First-principles data

r²SCAN predicts that α-Zn<sub>3</sub>V<sub>2</sub>O<sub>8</sub> has a maximum polar LO phonon wavenumber of 929 cm^-1. r²SCAN gives CuBO2 (space group I-42d) a maximum polar LO phonon wavenumber of 1062 cm^-1. r²SCAN gives InP<sub>3</sub>O<sub>9</sub> (space group Cc, No. 9) a maximum polar LO phonon wavenumber of 1330 cm^-1. r²SCAN predicts that YZnAsO (space group P4/nmm, No. 129) has a maximum polar LO phonon wavenumber of 560 cm^-1. r²SCAN gives Sr<sub>6</sub>YGa(BO<sub>3</sub>)<sub>6</sub> (space group R-3, No. 148) a maximum polar LO phonon wavenumber of 1348 cm^-1. r2SCAN+U and HSE06 gives Ca<sub>3</sub>ZnCoO<sub>6</sub> (space group C2/c, No. 15) a maximum polar LO phonon wavenumber of 680 cm^-1. r²SCAN gives HfZrRh2Sb2 (space group R3m) a maximum polar LO phonon wavenumber of 243 cm^-1. r2SCAN and r2SCAN+rVV10 gives AlPSe4 (space group P-42c) a maximum polar LO phonon wavenumber of 480 cm^-1. r²SCAN gives cotunnite-type CaH<sub>2</sub> (space group Pnma, No. 62) a maximum polar LO phonon wavenumber of 1204 cm^-1. r²SCAN gives BaCa<sub>2</sub>O<sub>3</sub> (space group P-3m1, No. 164) a maximum polar LO phonon wavenumber of 515 cm^-1. r²SCAN gives PrBS3 (space group Pna21) a maximum polar LO phonon wavenumber of 891 cm^-1. r2SCAN+U and HSE06 gives WOF3 (space group P212121) a maximum polar LO phonon wavenumber of 927 cm^-1. r2SCAN and HSE06 gives Ca2YRuO6 (space group P21/c) a maximum polar LO phonon wavenumber of 741 cm^-1. r²SCAN predicts that La<sub>2</sub>(CN<sub>2</sub>)<sub>3</sub> (space group C2/m, No. 12) has a maximum polar LO phonon wavenumber of 2223 cm^-1. r2SCAN+U and HSE06 predicts that ZnFeTi(PO<sub>4</sub>)<sub>3</sub> (space group R3c, No. 161) has a maximum polar LO phonon wavenumber of 1273 cm^-1. r2SCAN and HSE06 gives Gd<sub>2</sub>W<sub>2</sub>O<sub>9</sub> (space group P-1, No. 2) a maximum polar LO phonon wavenumber of 938 cm^-1.